{"compound": "HfSiC2", "space_group": "P3m1", "method": "PBE0@PBE", "calculated largest eigenvalue gap in the neighborhood of the Fermi level [eV]": 2.461, "calculated E_gap (HOMO-LUMO) [eV]": 2.461}
{"compound": "AuSn₂", "space_group": "Fm3̄m, #225", "system": "neutral vacant Au site, in the tin-rich limit, using a cell of 24 atoms", "method": "GGA-PBEsol", "ΔE_f [eV]": 0.26}
{"compound": "SnGe₁₅", "space_group": "P3m1, #156", "system": "neutral vacant Ge site (site 4 of 15), in the tin-rich limit, using a cell of 48 atoms", "method": "GGA-PBEsol", "ΔE_f [eV]": 2.24}
{"compound": "delafossite AgInO₂", "space_group": "R3̄m, #166", "system": "neutral Ag on the In site, 28-atom cell, chemical potentials of the pure elements", "method": "PBE+D4", "remark": "doubtful: it includes the strain energy of another functional's geometry", "ΔE_f [eV]": 4.53}
{"compound": "Na3LiGe8N12", "space_group": "Cm", "method": "GGA-PBEsol", "average bond length from Li to its 4 closest atoms [Å]": 2.238, "average bond length from Na to its 4 closest atoms [Å]": 2.380}
{"compound": "Pb₂Sn₄S₃Se₃", "space_group": "Pm, #6", "method": "PET-OMat-S (machine-learned potential)", "heat of formation [eV/atom]": -0.47}
{"compound": "tetragonal SnP", "system": "(110) surface plane, t_film = 8.1 Å", "method": "LDA", "remark": "doubtful: it includes the strain energy of another functional's geometry", "γ_surf [J m⁻²]": 0.69}
{"compound": "ScNbSe₄", "space_group": "P2/m, #10", "system": "freestanding sheet, number of layers: 1", "method": "rev-vdW-DF2", "work function φ [eV]": 5.88}